Computed values

[SOGGA] ordered Hg0.75Zn0.25Se (space group Amm2, #38), +1.5% (100) biaxial strain: atomic volume = 27.3 Å3/atom
[r²SCAN] W1 Zr3 (space group Immm, #71): DOS near E_F (about ±0.2 eV) = 0.969 states/eV per atom, mean carrier speed at the Fermi energy = 3.881 10⁵ m/s, G_Hill = 47.94 GPa, modulus of elasticity (Hill average) = 126.2 GPa, Voigt-Reuss-Hill Poisson ratio ν_VRH = 0.316, longitudinal sound speed in the polycrystalline material = 4.455 km/s
[SCAN] Ge1 Ir1 (space group Pnma, #62), +1.8% [100]/[001] shear strain: DOS near E_F (about ±0.2 eV) = 0.509 states/eV per atom
[r²SCAN] PdPbI6 (space group R-3m), +1.5% biaxial strain in the (0001) plane, other dimensions held: calculated E_g = 0.00 eV
[HSE06@PBE] Ag3 As1 Se3 (space group R3c, #161), -1.5% (0001) biaxial strain: calculated E_g (direct) = 1.794 eV
[HSE] Gd2Pd6In (space group P-3m1), +1.5% uniaxial strain along [0001]: atomic volume = 19.2 Å3/atom
[v2-sregTM] MnIrPt6 (space group I4/mmm): DOS near E_F (about ±0.4 eV) = 1.020 states/eV per atom, highest spin moment of any atom = 3.945 Bohr magnetons
[DFT-LDA] Au1 Ga1 Sc1 (space group P-6m2, #187): atomic volume = 17.2 Å3/atom
[TASK] Bi3 Cs1 Mg4 (space group P4/mmm, #123): conduction-band effective mass = 0.37 m_e
[HSEsol] Br4 Li1 Y1 (space group P2/m, #10), ε_[010] = -1%, uniaxial: calculated E_g = 4.18 eV
[PBEsol+DMFT] La2NiO4 (space group I4/mmm), +4.5% uniaxial strain along [001] (remark: not the ground state): largest long-lived d-shell local moment in the paramagnetic state = 1.817 Bohr magnetons, maximum instantaneous local moment of a d shell = 1.874 Bohr magnetons
[r²SCAN] CuMoF6 (space group R-3): net magnetization = 0.12 μB per atom